DFT results

formula; space group; system; theory; remark; result
Ag2CdSiSe2S2; C2, No. 5; (100)-oriented surface; the study of adsorption in HSE06+D4 (starting from r²SCAN's structures); -; adsorption energy ΔE_H calculated with HSE06+D4 1.66 eV
ilmenite-type magnesium metastannate; R-3, No. 148; (01-12)-oriented surface; the study of adsorption in HSE06+D4 (starting from r²SCAN+rVV10's structures); -; adsorption energy ΔE_H calculated with HSE06+D4 -0.77 eV
thorium monoarsenide (ThAs); Fm-3m, No. 225; (100)-oriented surface; the study of adsorption in HSE06+D4 (starting from r²SCAN's structures); -; "adsorption energy ΔE_H calculated with HSE06+D4 0.16 eV; adsorption energy ΔE_N calculated with HSE06+D4 -0.40 eV; E_ads(H) − E_ads(N) (HSE06+D4) 0.56 eV"
HfTiN; Cmmm, No. 65; (100)-oriented surface; the study of adsorption in HSE06+D4 (starting from r²SCAN's structures); -; "adsorption energy ΔE_H calculated with HSE06+D4 -1.26 eV; adsorption energy ΔE_Cl calculated with HSE06+D4 -3.45 eV; E_ads(H) − E_ads(Cl) (HSE06+D4) 2.19 eV"
L21 Cu2TiAl; -; (110)-oriented surface; the study of adsorption in HSE06+D4 (starting from r²SCAN's structures); -; adsorption energy ΔE_H calculated with HSE06+D4 -0.91 eV
one-dimensional long-period superstructure PdCu3; P4/mmm, No. 123; (117)-oriented surface; the study of adsorption in HSE06+D4 (starting from r²SCAN's structures); -; "adsorption energy ΔE_H calculated with HSE06+D4 -0.51 eV; CO adsorption energy (HSE06+D4) -1.45 eV; E_ads(H) − E_ads(CO) (HSE06+D4) 0.93 eV"
DyIr3B2; P6/mmm; (11-21) surface; the study of adsorption in HSE06+D4 (starting from r²SCAN's structures); -; "adsorption energy ΔE_H calculated with HSE06+D4 -1.00 eV; adsorption energy ΔE_S calculated with HSE06+D4 -2.57 eV; E_ads(H) − E_ads(S) (HSE06+D4) 1.57 eV"
Dy2ThRu; Pnma, No. 62; (010)-oriented surface; the study of adsorption in HSE06+D4 (starting from r²SCAN's structures); -; "adsorption energy ΔE_H calculated with HSE06+D4 -1.27 eV; adsorption energy ΔE_N calculated with HSE06+D4 -2.83 eV; E_ads(H) − E_ads(N) (HSE06+D4) 1.56 eV"
LiNi3AlO5; Cm, No. 8; (010)-oriented surface, slab: large; the study of adsorption in HSE06+D4 (starting from r²SCAN's structures); -; adsorption energy ΔE_H calculated with HSE06+D4 0.99 eV
Nb4W3; R-3m, No. 166; (0001)-oriented surface; the study of adsorption in HSE06+D4 (starting from r²SCAN's structures); on one of two sides that nearly tie; "adsorption energy ΔE_H calculated with HSE06+D4 -0.97 eV; adsorption energy ΔE_N calculated with HSE06+D4 -2.40 eV; E_ads(H) − E_ads(N) (HSE06+D4) 1.43 eV"
ScHfN; P3m1, No. 156; (0001)-oriented surface; the study of adsorption in HSE06+D4 (starting from r²SCAN's structures); on one of two sides that nearly tie; adsorption energy ΔE_H calculated with HSE06+D4 -1.65 eV
CaRuSn2; Cmcm, No. 63; (010)-oriented surface; the study of adsorption in HSE06+D4 (starting from r²SCAN's structures); -; "adsorption energy ΔE_H calculated with HSE06+D4 -0.41 eV; adsorption energy ΔE_N calculated with HSE06+D4 0.38 eV; E_ads(H) − E_ads(N) (HSE06+D4) -0.79 eV"
Li3Cu4; R3, No. 146; (11-20)-oriented surface; the study of adsorption in HSE06+D4 (starting from r²SCAN's structures); on one of two sides that nearly tie; "adsorption energy ΔE_H calculated with HSE06+D4 -0.52 eV; adsorption energy ΔE_S calculated with HSE06+D4 -2.63 eV; E_ads(H) − E_ads(S) (HSE06+D4) 2.11 eV"
TiSnS3; Pnma, No. 62; (001)-oriented surface, slab: large; the study of adsorption in HSE06+D4 (starting from r²SCAN+rVV10's structures); -; adsorption energy ΔE_H calculated with HSE06+D4 0.17 eV
Ag3NbTe2Se2; Cmm2; (110) surface; the study of adsorption in HSE06+D4 (starting from r²SCAN+rVV10's structures); -; adsorption energy ΔE_H calculated with HSE06+D4 1.07 eV
Nb3GaC; Cmcm, No. 63; (130)-oriented surface; the study of adsorption in HSE06+D4 (starting from r²SCAN's structures); -; "adsorption energy ΔE_H calculated with HSE06+D4 -1.58 eV; adsorption energy ΔE_Cl calculated with HSE06+D4 -2.87 eV; E_ads(H) − E_ads(Cl) (HSE06+D4) 1.29 eV"
Hf2ZrGaN; Cmcm, No. 63; (130)-oriented surface; the study of adsorption in HSE06+D4 (starting from r²SCAN's structures); -; adsorption energy ΔE_H calculated with HSE06+D4 -1.40 eV
ZrMoGe; Pnma, No. 62; (210)-oriented surface; the study of adsorption in HSE06+D4 (starting from r²SCAN's structures); -; "adsorption energy ΔE_H calculated with HSE06+D4 -1.25 eV; OH adsorption energy (HSE06+D4) -1.74 eV; E_ads(H) − E_ads(OH) (HSE06+D4) 0.49 eV"
BiInS2; P2_1/m, No. 11; (100)-oriented surface; the study of adsorption in HSE06+D4 (starting from r²SCAN+rVV10's structures); at this coverage; adsorption energy ΔE_H calculated with HSE06+D4 0.81 eV
TiRhAs; Pnma, No. 62; (210)-oriented surface; the study of adsorption in HSE06+D4 (starting from r²SCAN's structures); -; "adsorption energy ΔE_H calculated with HSE06+D4 -0.83 eV; CO adsorption energy (HSE06+D4) -2.11 eV; E_ads(H) − E_ads(CO) (HSE06+D4) 1.28 eV"
Hf3ZrN4; Pm-3m, No. 221; (100)-oriented surface; the study of adsorption in HSE06+D4 (starting from r²SCAN's structures); on one of two sides that nearly tie; adsorption energy ΔE_H calculated with HSE06+D4 -0.63 eV
Hf2N2S; P-3m1; (0001) surface; the study of adsorption in HSE06+D4 (starting from r²SCAN+rVV10's structures); at this coverage; adsorption energy ΔE_H calculated with HSE06+D4 0.98 eV
cubic barium tin oxide; -; (211)-oriented surface; the study of adsorption in HSE06+D4 (starting from r²SCAN's structures); -; adsorption energy ΔE_H calculated with HSE06+D4 -0.73 eV
MgTi2Ir3; P-3m1, No. 164; (11-20)-oriented surface; the study of adsorption in HSE06+D4 (starting from r²SCAN's structures); -; adsorption energy ΔE_H calculated with HSE06+D4 -1.247 eV